| compound | theory | transition-state F–Si bond length for the bond being broken [Å] | ν$_{imag}$ of the transition state (magnitude, slab frozen) [cm^-1] | q$_{ads}$(TS), net Bader charge [e] | ΔZPE‡ (forward) [eV] |
|---|---|---|---|---|---|
| SiF* → F* + Si* on Co/Si-terminated CoSi$_{2}$(110) | rev-vdW-DF2 | 1.85 | 114 | -0.11 | -0.04 |